Computed values

Q: What does r2SCAN+rVV10 give for the band of the Si-O stretch of OH bonded to Hf and Si (one mode per cell) at the reacting site after the step O-HfCl3* + O → O-HfOCl2* + Cl (earlier: HfCl4 binds at O-H and loses Cl as HCl) on hydroxylated (101) face of α-cristobalite SiO2 with 4.9 OH nm⁻² present as single silanols (computational cell 1.6 nm² in area) (remark: the product may have lower forms)?
A: The mean length of the bonds involved in the stretch is 1.684 Å and the bond-parallel Cartesian force constant k∥ between the two bonded atoms is 17.4 eV/Å².

Q: What does r2SCAN-D4/SMD//B3LYP-D4 give for HF attack on a Sc(OH)F(H2O)-OSc(OH)2(H2O) cluster representing Sc2O3 with Sc–O bond rupture in aqueous medium (pathway with the entering group first bound to the metal, at 1 M etchant with 3 more explicit waters) (remark: this method missed its lab check; the metal has fewer neighbors than in many solids, so may react far more easily than its film; the metal may hold too few waters; ωB97M-V's barriers on metals are below measured ones; forms with a further bridge, which can be much lower, were left out)?
A: The ΔG‡ at 25 °C (maximum rise in G from the reactants or any prior minimum) is 41.5 kJ/mol and the common logarithm of the transition-state theory (TST) rate per bond per second in 1 molar etchant at 25 °C is 5.5.